| Compound | Symmetry | Case | Theory | Remark | Work function [eV] |
|---|---|---|---|---|---|
| Hf2TiNbN4 | I-4m2 | (100) surface, 4.4 Å film | DFT-PBEsol | doubtful | 2.79 |
| Ce$_{2}$SeF$_{4}$ (10-11) surface | R-3m | d$_{slab}$ = 3.5 Å | DFT-PBEsol | - | 4.67 |
| Pd$_{3}$Bi (100) surface | Pmma | d$_{slab}$ = 21.1 Å | AM05 | - | 4.45 |
| TiPdSi | Pnma | (110) surface, 4.8 Å film | DFT-HSE06 | - | 4.39 |
| AuF$_{2}$ | Cmce | two-dimensional crystal, 4-layer stack | DFT (LDA) | - | 6.02 |
| LaC$_{8}$ (10-10) surface | P6/mmm | d$_{slab}$ = 8.6 Å | DFT-r2SCAN | - | 1.63 |
| La2H5 | I41/amd | (110) surface, 3.9 Å film | DFT-PBEsol | - | 2.12 |
| NbFeGe (010) surface | Pnma | d$_{slab}$ = 7.6 Å | HSE12s | doubtful | 4.33 |
| La$_{6}$In$_{2}$N | - | (111)-oriented film, thickness ≈ 12 Å, indices referred to the ordered cell, Ga substituted for the outermost In | DFT-r2SCAN | - | 2.88 |
| Sr$_{2}$YCu$_{3}$O$_{6}$ | - | (101)-oriented film, thickness ≈ 11 Å, indices referred to the ordered cell, Au substituted for the outermost Cu | DFT-r2SCAN | doubtful | 4.73 |
| BaPtAuBiSb (010) surface | P2$_{1}$/m | d$_{slab}$ = 9.6 Å | DFT (LDA) | - | 3.94 |
| Sc$_{3}$GaO | - | (110)-oriented film, thickness ≈ 13 Å, indices referred to the ordered cell, Bi substituted for the outermost Sc | DFT (LDA) | - | 4.37 |
| HfPt$_{2}$O$_{6}$ (10-10) surface | P-31m | d$_{slab}$ = 13.5 Å | DFT-PBEsol | - | 5.78 |
| Yb$_{3}$Co (100) surface | Pnma | d$_{slab}$ = 14.3 Å | DFT-r2SCAN | - | 2.84 |
| Ca$_{2}$Zn$_{3}$Ge (110) surface | Pmc2$_{1}$ | d$_{slab}$ = 3.8 Å | DFT-PBEsol | - | 4.29 |
| Ti6RhCu | I4/mmm | (100) surface, 4.3 Å film | DFT (LDA) | - | 3.68 |